Formula; Method; Singlet TS entropy with respect to the isolated reactants (step 1 of 2, 298 K, 1 bar) [J/(mol K)]; ΔZPE‡ relative to separated reactants (singlet path, step 1 of 2) [kJ/mol]
gas-phase formation of BBr2Cl and BBrCl2 from BBr3 and BCl3 via ligand exchange; ωB97X-D3(BJ); -157.7; -1.1